DFT results

[TASK] interstitial H atom in the vicinity of the a-Al2O3/a-InGaZn4O7 interface, 1.1 Å into the amorphous Al2O3 from interface 1, bonded to 1 O at charge +1, bonded to 1 Ga + 1 Zn at charge -1 (remark: one site in one model; one charge is only metastable; its depth differs with its charge; the same calculation in HSE06 missed its lab check): (+1/-1) charge transition level above the a-InGaZn4O7 VBM = 2.82 eV
[HSE06] oxygen vacancy with 2 incorporated hydrogen atoms near the interface of amorphous HfO2 on amorphous InGaZn4O7, 0.9 Å into the amorphous InGaZn4O7 from interface 2 (remark: one site in one model; one charge is only metastable; a nearby site is lower; a lower state of another sort isn't counted; includes a wider rearrangement of the stack; this method missed its lab check): (+2/+1) charge transition level above the a-InGaZn4O7 VBM = 4.63 eV